DFT results

tetragonal TiIrO$_{4}$ (P$\bar{4}$2$_{1}$m), neutral $\mathrm{V_{Ir}}$, 24-atom supercell / DFT (PBEsol) / density of states within about 0.4 eV of the Fermi level 0.481 states/eV per atom
TaNb2C3 (Immm), (010) surface, 8.9 Å film / rev-vdW-DF2 (remark: doubtful: it includes the strain energy of another functional's geometry) / surface energy 1.89 J/m2
monoclinic Ni$_{3}$Te$_{2}$(010) (P2$_{1}$/m), 7.6 Å thin film / DFT (PBE) / work function 4.67 eV
tetragonal ordered Mg$_{0.5}$Zn$_{0.5}$Se (P$\bar{4}$m2) / DFT (PBE) / calculated widest gap near the Fermi level 1.733 eV / calculated gap between filled and empty levels 1.733 eV
SiGeC2O8 (P1) / DFT (PBEsol) / density 2.850 g/cm³ / mean distance to the nearest neighbour 1.456 Å / lattice constant a 4.452 Å / lattice constant b 6.146 Å / lattice constant c 6.342 Å / mean distance from Si to its 4 nearest neighbours 1.648 Å
cubic BiSb$_{3}$ (Fm$\bar{3}$m) / DFT (PBEsol) (remark: doubtful: the cell and its end members may not have kept one structure) / energy of mixing from Sb and Bi in the Im-3m structure 5.172 meV/atom
L21 VCo$_{2}$Sn(110), 8.4 Å thin film / MACE-MPA-0 (machine-learned potential) / surface energy 1.41 J/m2
trigonal Ge$_{2}$Si$_{9}$C (P3m1), $\mathrm{Bi_{Ge}}$ (next to 3 C and 1 Si), on 1 of 6 sublattice sites / DFT (PBEsol) / lattice constant a 3.772 Å / lattice constant c 18.69 Å / mean distance from the doped site to its 4 nearest neighbours 2.668 Å / change in volume per atom 1.599 %